First-principles data

We ran GGA-PBEsol on TaNb3P8 [P1] and found that its ΔH_mix relative to NbP2 (C2/m) and TaP2 (C2/m) is -0.449 meV per atom.